DFT results

According to PBEsol at r2SCAN's lattice, a N$_{\mathrm{O}}$-Al$_{\mathrm{Sc}}$ pair in cubic scandium(III) oxide (charge state +4, C1 symmetry) has an average N–O bond length over 2 bonds to the defect N of 1.329 Å and an average Al–O bond length over 3 bonds to the defect Al of 1.757 Å.

According to HSE06 at r2SCAN's lattice, Ga on Ge's site next to N on O's site in rutile GeO2 in P42/mnm (charge +4, C1 symmetry) has an average N–O bond length over 2 bonds to the defect N of 1.249 Å.

At the PBEsol at r2SCAN's lattice level, a V$_{\mathrm{La}}$-N$_{\mathrm{O}}$ pair in A-type lanthanum(III) oxide (defect charge +1, O site with CN = 4, C1 point symmetry) shows an average N–O bond length over 2 bonds to the defect N of 1.367 Å.

At the RPBE at r2SCAN's lattice level, an Y$_{\mathrm{Zr}}$-N$_{\mathrm{O}}$ pair in monoclinic zirconium oxide in P2$_1$/c, #14 (defect charge +4, O site with CN = 3, C1 point symmetry) (remark: the structure may be metastable in r2SCAN) shows an average N–O bond length over 2 bonds to the defect N of 1.276 Å.

According to RPBE at r2SCAN's lattice, an Y$_{\mathrm{Zr}}$-N$_{\mathrm{O}}$ pair in ordered Hf$_{0.5}$Zr$_{0.5}$O$_2$ in Pc, #7 (orthorhombic (polar), (001) planes occupied alternately by Hf and Zr, defect charge +3, O site with CN = 3, C1 local symmetry) has an average N–O bond length over 2 bonds to the defect N of 1.362 Å.

According to r²SCAN, a N$_{\mathrm{O}}$-Al$_{\mathrm{Sn}}$ pair in rutile stannic oxide (charge state +4, C1 symmetry) (remark: the defect has a further local mode, which wasn't calculated) has an average N–O bond length over 2 bonds to the defect N of 1.267 Å, an average Al–O bond length over 3 bonds to the defect Al of 1.756 Å and a net μ$_{spin}$ of 0 μB.

According to r²SCAN, Li on Mg's site next to N on O's site in MgO in Fm-3m (charge +3, Cs symmetry) has an average N–O bond length over 2 bonds to the defect N of 1.382 Å, an average Li–O bond length over 3 bonds to the defect Li of 1.847 Å and a net μ$_{spin}$ of 1 μB.